DFT results

[HSE06 on r2SCAN geometries] SnO₂ (tetragonal, P42/mnm) with 2.08% F occupancy of the O site (1.1×10²¹ cm⁻³), neutral dopants arranged periodically, fixed undoped r2SCAN cell, without spin-orbit interaction (remark: this method missed its lab check): computed change in the band gap on doping (between the host-like band edges) = -0.161 eV
[LAK on r2SCAN geometries] hexagonal SiC (4H, P6₃mc) with 1.3×10²¹ In atoms/cm³ occupying 2.78% of the C positions, neutral dopants periodically arranged on hexagonal sites (4 Si neighbors, symmetry 3m), undoped lattice constants from r2SCAN, SOC omitted (remark: not checked against measurements; another form is close in energy, and other methods may prefer it): computed change in the band gap on doping (between the host-like band edges) = 0.133 eV
[r2SCAN] Ge (Fd-3m) with Te on 0.463% of the Ge sites (2.0×10²⁰ cm⁻³), periodic array of neutral dopants, at the undoped r2SCAN lattice, no spin-orbit coupling, conduction band edge taken at L (remark: not checked against measurements; the band edge that is followed isn't the host's outermost in this method; its carriers are neither clearly free nor bound): computed change in the band gap on doping (between the host-like band edges) = -0.021 eV
[LAK on r2SCAN geometries] F-43m InP with [Si_In] = 1.2×10²¹ cm⁻³ (6.25% of In sites), periodic dopant array, charge state q = 0, cell fixed to the undoped r2SCAN+rVV10 lattice, no SOC (remark: the same calculation in HSE06 missed its lab check): computed change in the band gap on doping (between the host-like band edges) = -0.115 eV
[TASK on r2SCAN geometries] gallium-doped germanium (Fd-3m) with a substitutional dopant concentration of 3.4×10²⁰ cm⁻³ (0.781 at.%), periodically doped with neutral impurities, r2SCAN cell parameters from before doping, excluding SOC, CB edge read at the L point (remark: the same calculation in HSE06 missed its lab check; the band edge that is followed isn't the host's outermost in this method): computed change in the band gap on doping (between the host-like band edges) = -0.025 eV
[r2SCAN] SnO2 (P42/mnm) with Mo on 4.17% of the Sn sites (1.1×10²¹ cm⁻³), periodic array of neutral dopants, at the undoped r2SCAN lattice, no spin-orbit coupling (remark: the same calculation in HSE06 missed its lab check; dopant states pin the Fermi level, so the carrier count is an estimate): computed change in the band gap on doping (between the host-like band edges) = 0.149 eV
[r2SCAN on r2SCAN+rVV10 geometries] 2H-WSe2 (P63/mmc) with P on 6.25% of the Se sites (2.0×10²¹ cm⁻³), bulk layered crystal, periodic array of neutral dopants, at the undoped r2SCAN+rVV10 lattice, no spin-orbit coupling (remark: the same calculation in HSE06 missed its lab check): computed change in the band gap on doping (between the host-like band edges) = -0.271 eV
[TASK on r2SCAN geometries] 3C-SiC (F-43m) with Te on 6.25% of the C sites (3.0×10²¹ cm⁻³), periodic array of neutral dopants, at the undoped r2SCAN lattice, no spin-orbit coupling (remark: the same calculation in HSE06 missed its lab check): computed change in the band gap on doping (between the host-like band edges) = -0.675 eV